CsNa5Bi2 (P3m1), neutral Na-on-Bi antisite (11-fold site), 32-atom cell by DFT (PBEsol) (remark: doubtful) → net μ_spin per cell 0.250 μB, maximum site-projected spin moment 0.004 μB
In₄CuPd₅(1 1 0) slab (P4/mmm), t_film = 4.5 Å by r2SCAN meta-GGA → workfunction 4.50 eV
SrGeF₆(1 1 0) slab (Fm-3m), t_film = 8.9 Å by HSE06 hybrid DFT → surface energy 0.57 J/m2
MnGa2 (P4/mmm) by DFT (PBEsol) → DOS near EF (about ±0.4 eV) 0.529 states/eV per atom, near-EF spin polarization 0.51 %, maximum site-projected spin moment 1.433 μB
Bi₂S₂Te (R3m), two-dimensional crystal, thickness 1 layer by evGW0@PBEsol → computed Eg 1.76 eV
Mg2YPd4Al (R-3m) by r2SCAN+D3(BJ) → computed Eg 0.00 eV
ZrHf₂C₂N(11-20) slab (P-3m1), t_film = 9.8 Å by HSE06 hybrid DFT (remark: doubtful: it includes the strain energy of another functional's geometry) → surface energy 3.58 J/m2
MoAl₂O₆(0 0 1) slab (P4₂/mnm), t_film = 4.3 Å by HSE06 hybrid DFT → conduction band minimum below the vacuum level 3.68 eV
NbTiSc₂Ge₂(0 0 1) slab (P-4m2), t_film = 14.6 Å by r2SCAN+SOC → DOS near EF (about ±0.2 eV) 0.582 states/eV per atom
CuNa₂F₄(0 1 0) slab (P2₁/c), t_film = 13.8 Å by r2SCAN meta-GGA → ⟨dNN⟩ 2.004 Å, slab thickness between the outermost nuclei 12.67 Å, shortest interatomic distance d_min 1.899 Å
GaZnAg₂Sc₄(11-20) slab (R-3m), t_film = 9.5 Å by r2SCAN meta-GGA → surface energy 1.32 J/m2
Cd₂Pb₅Se₂Te₅ (Cm) by DFT (PBEsol) → a-axis length 7.626 Å, unit-cell edge length b 4.398 Å, unit cell dimension c 25.20 Å
CrNaSe₂(11-20) slab (R3m), t_film = 9.3 Å by r2SCAN+rVV10 (remark: doubtful: it includes the strain energy of another functional's geometry) → surface energy 0.89 J/m2
InCdSbS (R3m) by HSE06 hybrid DFT (remark: doubtful: the gap is so narrow that the bands may be inverted) → hole effective mass mh* harmonically averaged over directions 0.111 mₑ
Al₃Ga₃ScN₇ (Cm), P_N (site 3 of 7), substitution level 1/21 by r2SCAN+D3(BJ) (remark: doubtful: it includes the strain energy of another functional's geometry) → ΔE_sub 3.22 eV
Ru₂B₃ (P6₃/mmc), Ta_Ru, substitution level 1/16 by SG4 → DOS near EF (about ±0.4 eV) 0.236 states/eV per atom